First-principles data

Q: What does r²SCAN+rVV10 give for Cu self-diffusion along the coincidence interface of Cu(111) with two sheets of graphene (supercell with 12:13 surface unit cells, rotation angle 16.1°, in-plane strains in graphene of -1.5% and -1.5%) (remark: the same calculation in r2SCAN missed its lab check; an idealized interface)?
A: The formation energy of a Cu vacancy, E_f^vac is 0.94 eV and the Cu self-interstitial atom formation energy is 0.97 eV.

Task: estimate the r2SCAN result for Cu self-diffusion along the coincidence interface of Cu(111) with bcc Ta(110) (coincidence lattice with 14:10 surface cells, θ = 10.2°, ε(Ta) = 3.1%, -2.7%) (remark: this method missed its lab check; an idealized interface).
Answer: formation energy of a Cu vacancy, E_f^vac 0.49 eV and Cu self-interstitial atom formation energy 1.82 eV

Q: What does r2SCAN give for Cu self-diffusion along the coincidence interface of Cu(001) with TiN(001) (lattices matched 13:9 by surface cells, in-plane rotation 33.7°, TiN lattice strained to fit by 1.5% and 1.5%) (remark: this method missed its lab check; an idealized interface)?
A: The formation energy of a Cu vacancy, E_f^vac is 0.25 eV and the Cu self-interstitial atom formation energy is 0.45 eV.

Q: What does r2SCAN give for Cu self-diffusion along the Σ27 (115)[1-10] symmetric tilt grain boundary in fcc Cu (remark: this method missed its lab check)?
A: The formation energy of a Cu vacancy, E_f^vac is 0.86 eV and the Cu self-interstitial atom formation energy is 1.44 eV.